Computed values

Cu2Ti3CrS8 (space group R-3m), Sb substituting for S (next to 1 Cu and 3 Ti), 1 in 16 / r2SCAN (remark: not the ground state; doubtful) / spin polarisation near the Fermi level 11.09 % / net spin moment of the cell 6.174 μB
InTe8Zr4 (space group R-3m) / LDA / density of states within about 0.4 eV of the Fermi level 0.425 states/eV per atom
Pt3Te2 (space group R32), (0001) surface, 10.6 Å film / SCAN+rVV10 / work function 5.29 eV
keatite (silica) (space group P4_32_12) / HSE06 / calculated widest gap near the Fermi level 7.562 eV / calculated gap between filled and empty levels 7.562 eV [expt.: SiO2 (amorphous, fused silica): band gap 9.0 eV (298 K)]
BiMg5Y6 (space group Immm), neutral yttrium vacancy defect (next to 2 Bi, 6 Mg and 6 Y), 24-atom cell, chemical potentials of the pure elements / LDA (remark: doubtful: it includes the strain energy of another functional's geometry) / formation energy 1.63 eV
CuNiRu2 (space group P4/mmm), lithium on the copper site, on 1 of 9 sublattice sites / PBEsol+DMFT / largest lasting moment of a d shell in the paramagnet 0.283 μB / largest instantaneous moment of a d shell 1.594 μB
YRuSn2 (space group Cmcm), (001) surface, 3.7 Å film / PBEsol / density of states within about 0.2 eV of the Fermi level 1.141 states/eV per atom
NiAs-type MgSe (space group P63/mmc), (10-10) surface, 10.0 Å film / WC / calculated band gap 2.08 eV [expt.: bulk MgSe (zinc blende, F-43m): band gap 4.05 eV (300 K)]
BaSb2Zn2, (100)-oriented film, thickness t ≈ 13 Å (ordered-cell indices), Cd substitution at the outermost Zn sites / HSE06 / density of states within about 0.2 eV of the Fermi level 0.348 states/eV per atom
GeNiRu3Si2Zr2 (space group Amm2) / PBEsol (remark: doubtful: the cell and its end members may not have kept one structure) / energy of mixing from Zr2Ru3NiSi3 and Zr2Ru3NiGe3 in the Amm2 structure 21.36 meV/atom
InAl2C (space group C2/m) / PBEsol / bulk modulus 103 GPa
Ca2O3Zn (space group Immm) / MACE-MPA-0 (machine-learned potential) / shear modulus (Hill average) 41.29 GPa / Young's modulus (Hill average) 110.8 GPa / Poisson's ratio (Hill average) 0.342 / longitudinal speed of sound in a polycrystal 6.404 km/s / transverse speed of sound in a polycrystal 3.136 km/s / elastic Debye temperature 448.8 K
CeNi4B (space group P6/mmm), neutral Ni vacancy (6-fold site), 36-atom cell / MS0 (remark: doubtful: the result may have an error that comes from the set-up or the analysis) / density of states within about 0.4 eV of the Fermi level 1.079 states/eV per atom
F6MnSr (space group R-3m) / LDA / magnetic moment 0.38 μB/atom
Al2AsSb (space group I-42d) / MACE-MPA-0 (machine-learned potential) / elastic constant C44 39.64 GPa / Poisson's ratio (Hill average) 0.295 / Vickers hardness (empirical estimate) 4.404 GPa
Ge2NbTi2 (space group P4/mbm), neutral niobium vacancy defect, 40 atoms/cell / r2SCAN / density of states within about 0.4 eV of the Fermi level 0.564 states/eV per atom
AlGe2MgY (space group P3m1), copper on the germanium site (next to 1 Al, 3 Mg and 3 Y), on 1 of 12 sublattice sites / r2SCAN / density of states within about 0.4 eV of the Fermi level 0.236 states/eV per atom
MoNb14Rh (space group P4/mmm), neutral niobium vacancy defect (site 2 of 5), 32-atom cell, chemical potentials of the pure elements / LAK (remark: doubtful: it includes the strain energy of another functional's geometry) / formation energy 1.64 eV
LaSc2NO2 (space group P-3m1), (11-20) surface, 4.8 Å film / SevenNet-l3i5 (machine-learned potential) / surface energy 1.19 J/m2
Si2TaTi2 (space group P4/mbm) / OFR2 (remark: doubtful: it includes the strain energy of another functional's geometry) / formation energy -0.75 eV/atom
LaSi3Ta (space group P6_3/mmc), (11-20) surface plane, thickness t = 9.3 Å / HSEsol+SOC / density of states within about 0.2 eV of the Fermi level 0.491 states/eV per atom
Ba2O18Ru7 (space group P-1) / PBEsol / density of states within about 0.4 eV of the Fermi level 0.628 states/eV per atom / largest spin moment on one atom 0.000 μB / spin polarisation near the Fermi level -1.17 %
CaLa6Te8 (space group I4/mmm), neutral H interstitial, 30-atom cell, from the pure elements / r2SCAN / formation energy -0.01 eV
AsAuHLa (space group P3m1) / r2SCAN / lattice constant a 4.367 Å / lattice constant c 4.553 Å / density 9.092 g/cm³ / mean distance to the nearest neighbour 2.172 Å / mean distance from As to its 3 nearest neighbours 2.611 Å